Calculated properties

r²SCAN+rVV10 with spin–orbit coupling run on Al on W's site beside a vacancy of Se in free-standing monolayer 2H-WSe2 (remark: such values missed their lab check) finished: double acceptor level (-2/-1) above Ev = 1.76 eV, double acceptor level (-2/-1) below Ec = -0.35 eV, position of the -1/-2 defect transition level relative to E_vac = -3.33 eV